[r²SCAN+U+rVV10 shifted to the HSE06 gap] monoclinic Cl6GaSnTi (space group C2): long-wavelength index of refraction = 2.04, high-frequency dielectric constant = 4.17, index of refraction at 589 nm = 2.15, birefringence Δn at long wavelengths = 0.165, double refraction for 589 nm light = 0.224, E_onset (direct absorption, α = 1/μm) = 2.58 eV
[r²SCAN shifted to the HSE06 gap] tetragonal CdN2Se2Th2 (space group P42/nmc): long-wavelength index of refraction = 2.69, high-frequency dielectric constant = 7.26, index of refraction at 589 nm = 2.92, birefringence Δn at long wavelengths = 0.041, double refraction for 589 nm light = 0.069, E_onset (direct absorption, α = 1/μm) = 2.47 eV
[r²SCAN+rVV10 shifted to the HSE06 gap] triclinic CeGeS4Tl (space group P-1): long-wavelength index of refraction = 2.27, high-frequency dielectric constant = 5.14, index of refraction at 589 nm = 2.34, birefringence Δn at long wavelengths = 0.065, double refraction for 589 nm light = 0.066, Abbe value = 23
[r²SCAN+rVV10 shifted to the HSE06 gap] monoclinic BaSe4ThTl2 (space group P2/m): long-wavelength index of refraction = 2.65, high-frequency dielectric constant = 7.02, index of refraction at 589 nm = 2.94, birefringence Δn at long wavelengths = 0.107, double refraction for 589 nm light = 0.187, E_onset (direct absorption, α = 1/μm) = 2.40 eV
[r²SCAN shifted to the HSE06 gap] SrAg2SiS4 (space group I222): long-wavelength index of refraction = 2.38, high-frequency dielectric constant = 5.65, index of refraction at 589 nm = 2.51, birefringence Δn at long wavelengths = 0.153, double refraction for 589 nm light = 0.179, E_onset (direct absorption, α = 1/μm) = 3.01 eV
[r²SCAN+U+rVV10 shifted to the HSE06 gap] monoclinic Cl6Fe2Rb (space group C2): long-wavelength index of refraction = 1.73, high-frequency dielectric constant = 3.01, index of refraction at 589 nm = 1.82, birefringence Δn at long wavelengths = 0.037, double refraction for 589 nm light = 0.075, E_onset (direct absorption, α = 1/μm) = 2.53 eV
[r²SCAN+U shifted to the HSE06 gap] triclinic CoCsF6Ru (space group P-1): long-wavelength index of refraction = 1.60, high-frequency dielectric constant = 2.55, index of refraction at 589 nm = 1.62, birefringence Δn at long wavelengths = 0.026, double refraction for 589 nm light = 0.047, E_onset (direct absorption, α = 1/μm) = 2.87 eV
[r²SCAN shifted to the HSE06 gap] monoclinic CuFNaO4S (space group C2/c): long-wavelength index of refraction = 1.62, high-frequency dielectric constant = 2.61, index of refraction at 589 nm = 1.64, birefringence Δn at long wavelengths = 0.102, double refraction for 589 nm light = 0.119, Abbe value = 42
[r²SCAN+rVV10 shifted to the HSE06 gap] hexagonal platinic oxide (PtO2) (space group P63mc): long-wavelength index of refraction = 2.64, high-frequency dielectric constant = 6.94, index of refraction at 589 nm = 2.78, birefringence Δn at long wavelengths = 0.630, double refraction for 589 nm light = 0.714, Abbe value = 15
[r²SCAN+rVV10 shifted to the HSE06 gap] trigonal BiHMgRa (space group P3m1): long-wavelength index of refraction = 2.93, high-frequency dielectric constant = 8.61, index of refraction at 589 nm = 3.67, birefringence Δn at long wavelengths = 0.249, double refraction for 589 nm light = 0.625, E_onset (direct absorption, α = 1/μm) = 2.17 eV
[r²SCAN shifted to the HSE06 gap] Ca2(OH)2BrCl (space group P3m1): long-wavelength index of refraction = 1.72, high-frequency dielectric constant = 2.95, index of refraction at 589 nm = 1.74, birefringence Δn at long wavelengths = 0.007, double refraction for 589 nm light = 0.006, Abbe value = 44
[r²SCAN+rVV10 shifted to the HSE06 gap] RbKAgBi (space group Amm2): long-wavelength index of refraction = 2.81, high-frequency dielectric constant = 7.89, index of refraction at 589 nm = 4.29, birefringence Δn at long wavelengths = 0.576, double refraction for 589 nm light = 1.501, E_onset (direct absorption, α = 1/μm) = 1.80 eV
[r²SCAN shifted to the HSE06 gap] rhombohedral CaO12S3Zr (space group R3c): long-wavelength index of refraction = 1.57, high-frequency dielectric constant = 2.46, index of refraction at 589 nm = 1.59, birefringence Δn at long wavelengths = 0.000, double refraction for 589 nm light = 0.000, Abbe value = 49
[r²SCAN+rVV10 shifted to the HSE06 gap] hexagonal KPSn (space group P63mc): long-wavelength index of refraction = 2.86, high-frequency dielectric constant = 8.17, index of refraction at 589 nm = 3.42, birefringence Δn at long wavelengths = 0.356, double refraction for 589 nm light = 0.476, E_onset (direct absorption, α = 1/μm) = 1.87 eV
[r²SCAN shifted to the HSE06 gap] tetragonal Cl3H4NPd (space group P-4m2): long-wavelength index of refraction = 3.05, high-frequency dielectric constant = 9.33, index of refraction at 589 nm = 8.86, birefringence Δn at long wavelengths = 0.047, double refraction for 589 nm light = 0.656, E_onset (direct absorption, α = 1/μm) = 2.05 eV
[r²SCAN shifted to the HSE06 gap] BaAg2ZrF8 (space group P2/m): long-wavelength index of refraction = 1.58, high-frequency dielectric constant = 2.49, index of refraction at 589 nm = 1.59, birefringence Δn at long wavelengths = 0.034, double refraction for 589 nm light = 0.035, Abbe value = 62